Calculated properties

- Mg$_2$Pd$_2$Ga intermetallic [C2/c]: r²SCAN, from the Fermi surface mean plasma frequency 4.75 eV
- NaLi$_2$Ag$_2$ intermetallic [P4/mmm]: r²SCAN, from the Fermi surface mean plasma frequency 5.81 eV
- CaMgBi$_2$ intermetallic [P4/nmm]: r²SCAN+rVV10, from the Fermi surface mean plasma frequency 4.76 eV
- Nb$_2$Ru$_6$B (niobium ruthenium boride) [Fm$\bar{3}$m]: r²SCAN+rVV10, from the Fermi surface mean plasma frequency 4.93 eV
- B2 ScAl: r²SCAN, from the Fermi surface mean plasma frequency 3.67 eV
- Hf$_3$C$_2$O [Immm]: r²SCAN, from the Fermi surface mean plasma frequency 6.16 eV
- KCo2N2 [I4/mcm]: r²SCAN+rVV10, from the Fermi surface mean plasma frequency 2.23 eV
- WAl$_4$ intermetallic [Cmmm]: r²SCAN, from the Fermi surface mean plasma frequency 5.14 eV